First-principles data

Task: estimate the SevenNet-0 (machine-learned potential) result for Al₅N₂As₃ [R3m] (at the lattice parameters of Ga₅N₂As₃).
Answer: lowest Γ-point phonon frequency excluding acoustic modes (imaginary reported as negative) 59.13 cm-1